Computed values

According to HSE06, Te2SeSO8 (Cm) (remark: doubtful: it includes the strain energy of another functional's geometry) has a formation energy referenced to the Ima2 phases of TeSO<sub>4</sub> and TeSeO<sub>4</sub> of -0.497 meV/atom.